Calculated properties

Q: What does PBE+U give for MnHfO3 (No. 148)?
A: The magnetic moment per atom is 0.0 μ_B/atom.

Q: What does DFT (PBE) give for FePtCo (No. 156)?
A: The magnetic moment per atom is 1.6 μ_B/atom.

Q: What does PW91 give for FeCo3PdNi3 (No. 115) (+2.4% uniaxial strain along [001])?
A: The magnetic moment per atom is 1.2 μ_B/atom.

Task: estimate the DFT (PBEsol) result for CoRhAs (P-62m) (at 2 GPa).
Answer: magnetic moment per atom 0.4 μ_B/atom

Task: estimate the DFT (PBE) result for Pt2NiCu3 (No. 164) (-2% biaxial strain in the (0001) plane).
Answer: magnetic moment per atom 0.1 μ_B/atom

Task: estimate the revPBE result for Ca3VO4 (No. 221).
Answer: magnetic moment per atom 0.0 μ_B/atom

Q: What does DFT (PBEsol) give for Fe2O3 (No. 167) (-1.5% biaxial strain in the (0001) plane)?
A: The magnetic moment per atom is 0.4 μ_B/atom.
Experimentally, unstrained Fe2O3 (γ, Fd-3m) has a saturation moment per atom of 0.48 μB (per Fe8/3O4 formula unit).

Q: What does TPSS give for Sr2HfFeO6 (No. 225)?
A: The magnetic moment per atom is 0.2 μ_B/atom.